crystal; space group; case; theory; remark; result
ordered Hf0.6Zr0.4; #12; (001)-oriented surface, 14.5 Å thin film; DFT (PBE); -; electronic density of states near the Fermi level (within about 0.2 eV) 1.335 states/eV per atom
Al2RhOs; #225; (110)-oriented surface, 4.2 Å thin film; DFT (PBE); -; electronic density of states near the Fermi level (within about 0.2 eV) 1.157 states/eV per atom
BiIn2; #194; (11-20)-oriented surface, 5.5 Å thin film; DFT (PBE); doubtful; electronic density of states near the Fermi level (within about 0.2 eV) 0.391 states/eV per atom
ZnNa2; #140; (101)-oriented surface, 4.5 Å thin film; DFT (PBE); -; electronic density of states near the Fermi level (within about 0.2 eV) 0.454 states/eV per atom
AlCu3; #11; -; DFT (PBEsol); -; electronic density of states near the Fermi level (within about 0.2 eV) 0.274 states/eV per atom
B2CTe; #156; nanosheet, 2L; PBE+rVV10L; doubtful: differences from other cells or methods may come from unequal k-meshes, smearings or other settings; electronic density of states near the Fermi level (within about 0.2 eV) 0.267 states/eV per atom
ordered NiGe0.5Si0.5; #4; -; DFT (PBE); -; electronic density of states near the Fermi level (within about 0.2 eV) 0.397 states/eV per atom
ordered Si0.5Ge0.25Sn0.25; #156; -; DFT (PBEsol); doubtful; electronic density of states near the Fermi level (within about 0.2 eV) 0.055 states/eV per atom
orthorhombic CoP; -; (001)-oriented surface, 8.2 Å thin film; DFT (PBE); -; electronic density of states near the Fermi level (within about 0.2 eV) 0.369 states/eV per atom
Sr2N; R-3m; -; DFT (PBEsol); -; "electronic density of states near the Fermi level (within about 0.2 eV) 0.322 states/eV per atom; mean carrier speed at the Fermi energy 4.641 10⁵ m/s"
NiCoFe; #44; (010)-oriented surface, 3.5 Å thin film; DFT (PBE); -; "electronic density of states near the Fermi level (within about 0.2 eV) 1.533 states/eV per atom; spin polarisation in the vicinity of the Fermi level -79.89 %; highest spin magnetic moment among all atomic sites 2.899 μB"
Ta; Im-3m; -; DFT (PBEsol); -; "electronic density of states near the Fermi level (within about 0.2 eV) 1.305 states/eV per atom; mean carrier speed at the Fermi energy 6.148 10⁵ m/s"